Computed values

When the band of the antisymmetric C-H stretch of CH3 bonded to O (6 modes per cell) at the reacting site before the step O-H* + O-Hf(OMe)3* → (O)2Hf(OMe)2* + MeOH (earlier: Hf(OMe)4 monomer binds at O-H and loses OMe as MeOH) on a-SiO$_2$ terminated by OH at an areal density of 4.1 nm⁻² (cell covering 1.5 square nanometres) is calculated with rev-vdW-DF2 (remark: not checked against measurements; one small patch, and a learned potential made the glass), the infrared band strength per cell for out-of-plane polarisation is 24 km/mol.